[r2SCAN] ordered In₀.₂Ga₀.₈P [Cm]: hole conductivity effective mass (directional harmonic mean) = 0.250 m0
[HSE06+D3] MoSe₄Te₂W₂ [P3m1], (0001)-plane biaxial strain: +1.5%, cell clamped out of plane (remark: doubtful): hole conductivity effective mass (directional harmonic mean) = 0.939 m0
[rVV10] C7H3IN4 [P21]: hole conductivity effective mass (directional harmonic mean) = 2.004 m0
[r2SCAN] Ca₃Ge₄MgO₁₂ [Pm]: hole conductivity effective mass (directional harmonic mean) = 2.566 m0
[rMS-RPBEl] Cl₂CsILi₂ [I4̄2m] (remark: doubtful): hole conductivity effective mass (directional harmonic mean) = 4.981 m0
[LDA] BaHSI [P63mc] (remark: doubtful): hole conductivity effective mass (directional harmonic mean) = 2.479 m0
[optPBE-vdW] C₁₄H₁₂Ag₂F₆N₄O₄ [P1̄]: hole conductivity effective mass (directional harmonic mean) = 2.978 m0
[PBEsol] Al₅AsGa₃P₇ [R3m], under biaxial strain of -1.5% in the (0001) plane: hole conductivity effective mass (directional harmonic mean) = 0.367 m0, strain energy per atom = 5.681 meV atom⁻¹, ⟨σ_∥⟩ (tension positive) = -2.926 GPa
[r2SCAN] F₄GaH₂K₃ [C2/m]: hole conductivity effective mass (directional harmonic mean) = 2.522 m0
[PBEsol] CaPbSnSrTe₄ [P2/m], ε = +3% along [010], all other strain components zero: hole conductivity effective mass (directional harmonic mean) = 0.284 m0, strain energy per atom = 6.043 meV atom⁻¹, uniaxial stress σ (positive in tension) = 1.916 GPa
[LDA] ordered Mg₀.₅Hg₀.₅S [P2₁/m]: hole conductivity effective mass (directional harmonic mean) = 0.397 m0
[rev-vdW-DF2] LuAlH₆ (lutetium aluminum hydride) [R3̄m], P = 8 GPa (remark: doubtful): hole conductivity effective mass (directional harmonic mean) = 0.403 m0